Computed values

Compound	Space group	Case	Method	Distance from the C atom to its nearest neighbour, Se (charge +2) [Å]	Displacement of the C atom from the lattice site (charge +2) [Å]	Distance from the C atom to its nearest neighbour, Se (charge +1) [Å]	Displacement of the C atom from the lattice site (charge +1) [Å]
rock-salt PbSe	Fm-3m	C on Pb's site	DD-RSH-CAM	1.85	1.44	1.89	1.24